DFT results

a Si dangling bond (backed by two Si and one Ge) with As in place of the Si near the interface of SiO2 on Si0.5Ge0.5(001) strained to Si, 0.8 Å into the Si0.5Ge0.5 from interface 2 | HSE06 (remark: one site in one model; not checked against measurements) | passivation reaction energy (negative if exothermic) exchanging atoms with grey As and Si (Fermi level at mid-gap of Si0.5Ge0.5): -1.38 eV